* hydroxylated monoclinic HfO2(-111), with 2.3 terminal OH and 2.3 bridging OH per nm², reaction O-Si(OEt)3* + H2O → O-Si(OH)(OEt)2* + EtOH (co-reactant's ligand exchange; following O-H* + Si(OEt)4 → O-Si(OEt)3* + EtOH; the grafted Si is bonded to two O of the surface), 1.31 nm² cell: HSE06-D3(BJ)//r2SCAN+rVV10 (remark: r2SCAN+rVV10 missed its lab check on barriers; a higher saddle may lie on the way; other bonds change too; the barrier may be largely the molecule's release from another site) reverse barrier from the adsorbed products 0.50 eV
* a-SiO<sub>2</sub> with F (reconstructed), one impact of a neutral 25 eV Ar atom, polar angle 0°, aim 0.1 Å from highest Si, trajectory clearing F at 0.8 Å above the top by 0.89 Å and Si at 0.4 Å below the top by 0.10 Å, T<sub>slab</sub> = 0 K, depth origin at the host's highest atom, positive downward: r2SCAN molecular dynamics (remark: one trajectory, not a mean; a learned potential made the glass) potential energy gained by the system at time 1.2 fs -0.01 eV, potential energy gained by the system at time 7.1 fs 0.11 eV, potential energy gained by the system at time 13.1 fs 1.54 eV, potential energy gained by the system at time 19.5 fs 6.72 eV, potential energy gained by the system at time 21 fs 7.09 eV, potential energy gained by the system at time 28.3 fs 5.29 eV